First-principles data

formula	symmetry	system	method	remark	result	lab value
Ba₈La (100) surface	I4/mmm	6.3 Å film	HSE06	doubtful: it includes the strain energy of another functional's geometry	γ_surf 0.37 J/m^2	-
Mg₂Rh₂Al	P4/mbm	-	r²SCAN+rVV10	doubtful: it includes the strain energy of another functional's geometry	E_form -0.63 eV/atom	-
barium boride	Pm3̄m	-	r2SCAN	-	length of lattice vector a 4.267 angstrom	a = 4.271 Å (CaB6 type, 300 K, X-ray diffraction)
CaPtPdGa2	P4/nmm	-	PBEsol	-	V/N 18.3 Å^3/atom	-
Cs₂KMoBrCl₅	I4mm	-	MACE-MPA-0+D3(BJ) (machine-learned potential)	-	highest Γ-point phonon frequency of the simulation cell 307.2 cm^-1; formation energy referenced to the Fm3̄m phases of Cs₂KMoBr₆ and Cs₂KMoCl₆ 0.026 meV/atom	-
BaLa2Se3	P-3m1	(10-10) surface, 3.8 Å film	HSE06	-	DOS near EF (about ±0.2 eV) 0.750 states/eV per atom	-
Ti₂CrCN₂	Immm	-	HSE06	-	computed electronic band gap 0.00 eV	-
ordered Sn₀.₁₈₇₅Si₀.₈₁₂₅	Pm	substitutional Pb on the Sn site (Pb_{Sn}) (site 2 of 3), 1 in 6	HSE06	-	computed widest gap in the density of states around EF 0.381 eV; computed occupied-unoccupied gap 0.381 eV	-
MgRuNiGa (110) surface	F4̄3m	6.3 Å film	BEEF-vdW	doubtful: it includes the strain energy of another functional's geometry	γ_surf 1.58 J/m^2	-
Sr₂TiO₃F₂	P4/nmm	-	BEEF-vdW	-	electron band mass 0.89 m_e	-
zirconium monosulfide	P4/nmm	substitutional Br on the S site (Br_{S}), 1 in 16	vdW-DF-cx	-	DOS near EF (about ±0.4 eV) 0.593 states/eV per atom	-
Ta3W	P4/mmm	-	EAM (force field)	-	Hill-averaged shear modulus GH 82.46 GPa; VRH Young's modulus 219.6 GPa; mixing energy relative to W and Ta in the Im3̄m structure -5.564 meV/atom; polycrystalline Poisson's ratio ν (Hill average) 0.331; vL (polycrystal) 4.336 km/s; transverse sound velocity vt of the polycrystalline aggregate 2.177 km/s	-
ordered HfS₁.₂₅Se₀.₇₅	P3m1	neutral S monovacancy (V_{S}) (site 1 of 5), 36-atom cell, from the pure elements	LDA	doubtful: it includes the strain energy of another functional's geometry	formation energy 4.23 eV	-
Rb₂CdF₂Cl₂	-	(100) film, about 9 Å thick (on the ordered crystal's own axes), with Hg for the outermost Cd	r2SCAN	-	computed minimum direct band gap 4.034 eV	-
pyrite-type palladium dinitride	-	substitutional Y on the Pd site (Y_{Pd}), 1 in 8	PET-OMat-S (machine-learned potential)	-	substitution energy -3.70 eV	-
Al₆C₃N₂	R3̄m	substitutional Se on the N site (Se_{N}), 1 in 8	r2SCAN	-	computed occupied-unoccupied gap 0.000 eV	-
In₅AlAs₃Sb₃	Pm	substitutional Pb on the In site (Pb_{In}) (site 4 of 5), 1 in 10	r2SCAN	doubtful	substitution energy 1.11 eV	-
YScAsTe	Cm	-	rev-vdW-DF2	doubtful: it includes the strain energy of another functional's geometry	E_form -1.45 eV/atom	-
Y3Ir2NiAl3	P31m	neutral Ir vacancy, 27-atom cell, from the pure elements	PBEsol	-	formation energy 1.76 eV	-
Hf6CoPd2	Amm2	(010) surface, 20.6 Å film	HSE06	-	computed electronic band gap 0.00 eV	-
In₅GaP₃As₃	Pmm2	substitutional N on the P site (N_{P}) (site 3 of 3), 1 in 6	r2SCAN	-	length of lattice vector a 4.135 angstrom; b-axis length 4.144 angstrom; c 17.55 angstrom; average distance from the dopant site to its 4 nearest neighbors 2.239 angstrom; relative change in volume per atom -4.019 %	-
Mg₄MnSTe₄ (100) surface	I4̄	4.9 Å film	r2SCAN	-	net magnetization 0.50 μ_B/atom	-
Ag₂GaS₃	Cc	substitutional Se on the S site (Se_{S}) (site 3 of 3), 1 in 24	TM	-	DOS near EF (about ±0.4 eV) 0.527 states/eV per atom	-
Cs₄FeO₃	P1̄	-	r²SCAN+rVV10	-	computed widest gap in the density of states around EF 1.117 eV; computed occupied-unoccupied gap 1.117 eV	-